Calculated properties

1. V_O with added N near the a-SiO2/a-InGaZnO4 interface, 1.2 Å into the amorphous InGaZnO4 from interface 2: HSE06 (remark: one site in one model; shallow levels aren't counted; the defect moves or rebonds away from this site; includes a wider rearrangement of the stack; a more oxidized form may be more stable; a charge that is stable in HSE06 wasn't tried in r2SCAN) stable charge state q at EF = EV (amorphous InGaZnO4) 5 e